DFT results

r2SCAN+rVV10 gives Sn4SBr6 [C2/m] a Br 4p-band center vs. VBM (occupied states) of -2.55 eV.

DFT (r2SCAN) gives monoclinic CoCr₂Se₃S [Cm] an elastic constant C11 of 105 GPa, an elastic constant C12 of 27.0 GPa, an elastic constant C13 of 39.5 GPa, an elastic constant C22 of 145 GPa, an elastic constant C23 of 53.7 GPa and an elastic constant C33 of 130 GPa.

DFT (r2SCAN) gives orthorhombic Ba₂ReO₅ [Pnma] a mean Bader atomic volume of barium of 22.7 Å³, a mean Bader atomic volume of rhenium of 9.4 Å³ and a mean Bader atomic volume of oxygen of 13.4 Å³.

r2SCAN+U gives trigonal TlNpTiCl₆ [P3̄1c] a heat of formation of -1.94 eV atom⁻¹.